Simulation summary

According to r2SCAN+rVV10, a shorted metal-ferroelectric-metal structure of Pca2_1 Hf0.5Zr0.5O2(001) with W(110) as top and bottom electrodes (8 cation planes thick, ordered alloy, bcc W strained to fit the film, abrupt single-domain model, polarization counted from cubic fluorite, with Ti in place of all the outermost cations at its top interface, polarized toward the top interface, at the interface that the polarization points away from) (remark: not checked against measurements) has an areal density of contacts from the film's O to the electrode's W of 18.9 per nm², a shortest length of contacts from the film's O to the electrode's W of 2.06 Å, a mean length of contacts from the film's O to the electrode's W of 2.18 Å, an areal density of contacts from the film's Hf to the electrode's W of 15.1 per nm², a shortest length of contacts from the film's Hf to the electrode's W of 2.95 Å and a mean length of contacts from the film's Hf to the electrode's W of 3.52 Å.